Computed values

crystal, space group, method, remark, magnetization M [μB per atom]
monoclinic Cu2HgSnTe3S, Cm, r²SCAN+rVV10, -, 0.00
rhombohedral InSiSe3, R-3, rev-vdW-DF2, -, 0.00
BaLaAg2O4, P4/mmm, r²SCAN, -, 0.00
CaBi6S4, R-3m, r²SCAN, -, 0.00
orthorhombic SnBiPS, Pmn2_1, r²SCAN+rVV10, -, 0.00
hexagonal SrAl2O(BO3)2, P-6, r²SCAN, -, 0.00
orthorhombic BeGeN2, Pna2_1, r²SCAN, -, 0.00
rhombohedral NaGe3O, R-3m, r²SCAN+rVV10, -, 0.00
orthorhombic Zn2AlO2N, Cmc2_1, r²SCAN, -, 0.00
BeRe2O8, P-3m1, optB86b-vdW, -, 0.00
trigonal Bi4Te, P-3m1, r²SCAN+rVV10, -, 0.00
cubic Rb2Ge2O3, I2_13, r²SCAN+rVV10, -, 0.00
rhombohedral V3Mn3Si2, R32, r²SCAN, -, 0.32
monoclinic Sr4Ge3N2, P2_1/m, r²SCAN+rVV10, -, 0.00
orthorhombic ZnSeO3, Pnma, r²SCAN+rVV10, -, 0.00
tetragonal K6InP2, I4/mcm, r²SCAN+rVV10, -, 0.00
AgZn2AuO4, C2/m, HSE06, -, 0.00
monoclinic ordered Ge0.125Si0.875C, C2, r²SCAN, -, 0.00
tetragonal Cu4Au7Ge, P4/mmm, r²SCAN, -, 0.00
tetragonal Ca2TaSi6N11, P4bm, r²SCAN, -, 0.00
Hf2CBr2, P-3m1, r²SCAN+D4, -, 0.00
orthorhombic Pu2Te5, Cmcm, r²SCAN+D4, the magnetic order is undecided, 1.42
monoclinic (NO)(PF6), Pc, r²SCAN+rVV10, -, 0.00
orthorhombic FeF4, Fdd2, r²SCAN+U, -, 0.00
cubic Sr2C3, I-43d, PBEsol, -, 0.00
trigonal SbTe, P-3m1, r²SCAN+rVV10, -, 0.00
columbite-type MnV2O6, -, r²SCAN+U, -, 0.56
cubic ordered LiCu2Ge0.25Si0.75, Pm-3m, r²SCAN, -, 0.00
tetragonal KIn4(PF6)4Br, I4, r²SCAN, -, 0.00
RbNaAl2(CN2)4, P4122, r²SCAN, -, 0.00
cubic Cu3In, Pm-3m, r²SCAN+rVV10, -, 0.00
cubic Na3CrF6, Ia-3, HSE06, the magnetic order is undecided, 0.30